Computed values

Formula; Case; Functional; Remark; Stable charge state throughout the Si band gap [e]
SiO2 on Si(001) (model 2); Si dangling bond (backed by three Si, a centre of the Pb family) with added F near the interface, 1.1 Å into the Si from interface 1; r2SCAN meta-GGA; "one site in one model; shallow levels aren't counted; a lower structure may be missing"; 0.00